DFT results

- monoclinic Ag2InAlSe2S2 [C2, no. 5]: HSE06 computed Eg^dir 1.96 eV, theoretical density 4.87 g/cm3, energy relative to the most stable decomposition products 37 meV per atom
- rhombohedral La2Cu15Al2 [R-3m, no. 166]: anisotropic Eliashberg theory in r²SCAN anisotropic Eliashberg Tc with the r2SCAN functional (incl. SOC correction, if any) 0.7 K
- tetragonal ScHf5Si4 (310) surface [P4/m, no. 83]: r2SCAN surface formation energy 2.06 J/m²
- hexagonal GaTe: r²SCAN+rVV10 largest eigenvalue of κ_lat (r2SCAN, phonon BTE, T = 300 K) 17.96 W/(m K)